cubic Sr8RuPt3 (space group Pm-3m) by r2SCAN meta-GGA => volume 32.9 Å³ per atom